crystal & case & functional & remark & result \\
\hline
isolated Kr⁰–Ag⁰ atom pair & for the lowest-energy unrestricted determinant found & scalar-relativistic PBE0 & unlike r2SCAN's & net number of unpaired spins at a separation of 0.4 Å 3 \\
CH3 adsorbed on Rh(111) & - & detailed balance with unit sticking on rev-vdW-DF2 & this method missed its lab check on binding energies & log10 of the rate constant for desorption in s⁻¹ at 200 °C -5.7; log10 of the rate constant for desorption in s⁻¹ at 300 °C -1.8; log10 of the rate constant for desorption in s⁻¹ at 400 °C 0.8 \\
the aqueous cleavage of the Si-N bond of Si(OH)2-NH in the ring Si(OH)2NH(SiH2NH)2 (a cluster model of silicon nitride) by F⁻ & 3 further explicit waters, etchant at 1 mol/L, associative path & ωB97M-V/SMD//B3LYP-D4 & this method missed its lab check & relative electronic energy of the product complex (separated reactants set to zero) -76.8 kJ mol⁻¹ \\
amorphous InGaZnO₄ cooled from the melt at 3 K/ps & O atom (bonded to 2 In and 1 Zn; 2.50 Å from the defect) at an O vacancy (charge 0; the missing O was bonded to 2 In, 1 Ga and 1 Zn; nearest metals Ga at 1.5 Å, Zn at 1.8 Å, In at 2.0 Å, In at 2.5 Å and Zn at 3.3 Å) & r²SCAN & not checked against measurements; a learned potential made the glass; with the core hole its sign may differ & O 1s BE shift (initial state only) vs. mean O BE of the defect-free film -0.10 eV; O 1s binding energy shift without final-state effects, relative to the same atom in the absence of the defect 0.14 eV \\
gaseous SnHCl & name: chlorohydridotin & CCSD(T)//ωB97X-D3(BJ) & not checked against measurements & vertical IE 9.37 eV; adiabatic ionisation energy to the rearranged cation 8.56 eV; vertical electron affinity 1.27 eV; EA (adiabatic) 1.41 eV; anion VDE 1.49 eV \\
4H-CSi & substitutional calcium impurity at the silicon site (Ca(Si)), 4H, Si(k) site, q = -2, defect concentration 1×10²⁰ cm⁻³, free-carrier scattering neglected & r2SCAN + T-matrix and Boltzmann transport & this method missed its lab check on dopants that give free carriers; the defect's scattering is probably a little low & mean phonon relaxation rate due to defect scattering at 2 THz 0.56 ns⁻¹; mean phonon relaxation rate due to defect scattering at 3 THz 4.3 ns⁻¹; mean phonon relaxation rate due to defect scattering at 4 THz 42 ns⁻¹; mean phonon relaxation rate due to defect scattering at 6 THz 190 ns⁻¹; mean phonon relaxation rate due to defect scattering at 8 THz 100 ns⁻¹; mean phonon relaxation rate due to defect scattering at 12 THz 83 ns⁻¹ \\
py adsorbed on a clean ruthenium (0001) surface (py = pyridine) & non-dissociative adsorption, θ = 0.99 nm⁻² & r2SCAN+rVV10 & - & shortest bond from adsorbate C to surface Ru 2.15 Å; shortest bond from adsorbate N to surface Ru 2.08 Å; largest Δd(C-C) on adsorption 0.053 Å; largest-magnitude change in C-N bond length on adsorption (signed) 0.048 Å; largest-magnitude change in C-H bond length on adsorption (signed) 0.010 Å \\
Cl-terminated Si(100)-(2×1), one Cl per dimer atom & etch step (*Si)GeCl3 → *SiCl + GeCl2(g) (GeCl2 leaving; once the site has reacted with 2 Cl2; Ge in place of the reacting Si atom), 1.18 nm² surface cell & HSE06-D3(BJ)//r2SCAN+rVV10 with a ωB97M-V cluster correction & r2SCAN+rVV10 missed its lab check on barriers; includes the strain of a crowded layer & Ea (relative to an intermediate) 0.17 eV; reverse barrier from the adsorbed products 1.14 eV; overall activation energy with desorption included, taken as the largest climb from any state to a later one 0.44 eV \\